compound & case & functional & shortest bond from adsorbate C to surface Ir [Å] & longest Ir-C bond length within the adsorbate [Å] & longest C-C bond length within the adsorbate [Å] \\
\hline
Ir(CH2CHCH2)3(ads) on CH2CHCH2-precovered Ir(111) with a CH2CHCH2 areal density of 3.1 × 10^14 cm⁻² & cell cross-section 1.61 nm^2 & rev-vdW-DF2 & 2.14 & 2.18 & 1.50 \\